[r²SCAN ΔSCF on r²SCAN+rVV10 geometries] α-cristobalite SiO2(101) with 4.9 single silanols per nm², surface O atom (bonded to H and Si, and to Ru of the adsorbate; level with the adsorbate-free surface's top heavy atom) beside the adsorbed product of the step O-Ru(C5H5)* + HCOOH → O-Ru(O2CH)* + CpH (earlier: RuCp2 binds at O-H and loses Cp as CpH), coverage 0.61 per nm² (remark: its lab check passed, but had no case like this; the product may have lower forms): O 1s core ionization energy (relative to the vacuum level of the surface with no adsorbate, calibrated using one experimental peak) = 539.97 eV, O 1s binding energy shift relative to the substrate peak = 1.99 eV, initial-state component of the O 1s binding energy shift with respect to the substrate line = 1.80 eV, final-state (screening) contribution to the O 1s binding energy shift from the substrate line = 0.19 eV
[PBEsol on HSE06 geometries] α-aluminum(III) oxide in R-3c, no. 167, complex of a Cl-on-O substitution and interstitial O, charge 0, spin 1/2, about C1 symmetry, nucleus: O with 4 Al at 1.78 to 2.03 Å, 2.2 Å from the atom with the most spin (remark: this charge is never the stable one): ¹⁷O A_iso = -24.0 MHz, ¹⁷O anisotropic hfi parameter (A∥ − a)/2 = -7.07 MHz, ¹⁷O NQCC = 1.73 MHz, ∫(ρ↑ − ρ↓) dV over the atom's Voronoi cell = 0.041 electrons
[r²SCAN-D4//ωB97X-D3(BJ)] the gas-phase protolysis Ta(OH)2F3 + H2O → Ta(OH)3F2 + HF (remark: the same calculation in ωB97M-V missed its lab check on activation energies; the saddle lies below the separated products): enthalpy of activation at 298 K (singlet pathway, from separated reactants) = 12.9 kJ mol⁻¹
[r2SCAN] Bi at the bcc-Mo Σ17 (530)[001] symmetric tilt grain boundary, on the most open Mo site of the GB, 1 solute/0.87 nm² (remark: this method missed its lab check): E_seg relative to a substitutional site in bulk Mo (negative if bound) = -1.43 eV
[r²SCAN+rVV10//rev-vdW-DF2] the reaction Al(N(CH3)2)* → Al* + N(CH3)2* on Al-terminated NiAl(100) (remark: this method puts whole depositions too far uphill): energy of reaction with all species adsorbed separately = -0.45 eV
[DD-PBE0 on HSE06 geometries] hafnium zirconate in Pc, no. 7, S-on-O substitution, polar orthorhombic phase, Hf and Zr in alternate (001) planes, charge +1, spin 1/2, on the O site with 2 Hf and 1 Zr at a mean 2.11 Å, about C1 symmetry, nucleus: S with 2 Hf at 2.37 to 2.47 Å, 1 Zr at 2.50 Å and 2 O at 2.60 to 2.65 Å, part of the defect and with the most spin (remark: this charge is never the stable one): ³³S NQCC = -36.5 MHz, ∫(ρ↑ − ρ↓) dV over the atom's Voronoi cell = 0.641 electrons
[r²SCAN-D4//ωB97X-D3(BJ)] gas-phase dissociation MnCp(CO)(NH3) → Mn(CO)(NH3) + Cp (remark: not checked against measurements; a ground state's spin is unsure): bond dissociation energy at 0 K = 3.63 eV
[DD-PBE0 on HSE06 geometries] cubic diamond (carbon), Cd on a lattice site, charge 0, spin 1, about C3v symmetry, nucleus: C with 3 C at 1.48 to 1.50 Å and 1 Cd at 1.92 Å, with the most spin, mean of 3 alike: isotropic ¹³C hyperfine coupling constant = 24.3 MHz, anisotropic ¹³C HFC A_aniso (A∥ = A_iso + 2A_aniso) = 23.7 MHz, ∫(ρ↑ − ρ↓) dV over the atom's Voronoi cell = 0.383 electrons
[rev-vdW-DF2] bare Ir(111) substrate, ordered monolayer of the phosphonic acid C2H7O3P (R-PO(OH)2 → RPO3H* + ½ H2, R = ethyl), Γ = 5.24 molecules nm⁻², 1/cell (remark: not checked against measurements; a thicker slab probably binds a little more strongly): ΔE_rxn per molecule (vs uncoated surface + gas, negative if favourable) = -1.34 eV, ΔE_rxn per unit area (vs uncoated surface + gas, negative if exothermic) = -7.0 eV/nm²
[HSE06 ΔSCF on r²SCAN+rVV10 geometries] silicon (100) surface (2×1) whose dimers each carry one hydrogen atom and one NH2 group, with all the groups on the same side of the row, C atom (bonded to 3 H and Al; one of 3 alike) of intact adsorbed AlMe3, adsorbed at an areal density of 0.85/nm² (remark: its lab check passed, but had no case like this): C 1s core ionization energy (relative to the vacuum level of the surface with no adsorbate, calibrated using one experimental peak) = 287.10 eV
[optB88-vdW//rev-vdW-DF2] the reaction TaCp2* + H* → Ta(Cp)* + CpH* on N-terminated ε-TaN(10-11) (remark: the same calculation in rev-vdW-DF2 missed its lab check; the barrier may be far too high, as the path may not begin at the reactant's lowest pose): activation barrier with respect to the separately adsorbed reactants = 3.26 eV
[BEEF-vdW on rev-vdW-DF2 geometries] unmodified GaN (10-10) surface, ordered monolayer of the phosphonic acid C12H24F3O3P (R-PO(OH)2 → RPO3H* + H*, R = 12,12,12-trifluorododecyl, H* on a surface anion), Γ = 3.04 molecules nm⁻², 1/cell (remark: this kind of calculation missed its lab check; such changes were mostly too negative; protons moved, so the layer isn't quite the equation's product): work function shift relative to the uncoated surface, from the vacuum potential step in the absence of band bending = 1.30 eV